First-principles data

lead nickel vanadate (I41cd) by r2SCAN+U → lowest zone-centre optical mode frequency 56 1/cm
Rb2As3 (Fmmm) by r2SCAN+rVV10 → lowest zone-centre optical mode frequency 19 1/cm, maximum zone-center phonon frequency without the nonanalytic correction 288 1/cm
ErVO3 (Pnma) by r2SCAN+U → lowest zone-centre optical mode frequency 75 1/cm
chromium(III) tantalate (I41md) by r2SCAN+U → lowest zone-centre optical mode frequency 113 1/cm